Computed values

According to DFT (PBEsol), MgTa2O6 (space group P42/mnm, tetragonal) has a conduction-band effective mass of 1.65 m_e.

At the TPSS level, MgAlSe2I (space group P2/m, monoclinic) shows a conduction-band effective mass of 0.18 m_e.

At the PBE+D3(BJ) level, MgCdZnO3 (space group P3m1) (+2% biaxial strain in the (11-20) plane, other dimensions held) shows a conduction-band effective mass of 0.19 m_e.

At the WC level, ScInGaN3 (space group P3m1) (-2.4% biaxial strain in the (10-10) plane, other dimensions held) shows a conduction-band effective mass of 0.41 m_e.

At the revPBE+D3 level, Cd3ZnTe2Se2 (space group Cmm2, orthorhombic) (-0.75% [010] uniaxial strain) shows a conduction-band effective mass of 0.08 m_e.

According to DFT (LDA), ScGe2SbTe5 (space group P3m1, trigonal) ((0001) in-plane biaxial strain of -1.5%) has a conduction-band effective mass of 0.60 m_e.

According to PBE+D4, Na6O2BrI (space group P4/mmm, tetragonal) (+1% biaxial (100) strain at constant perpendicular cell length) has a conduction-band effective mass of 0.28 m_e.

At the DFT (LDA) level, Rb3Bi (space group Fm-3m, cubic) (at a pressure of 2 GPa) shows a conduction-band effective mass of 0.09 m_e.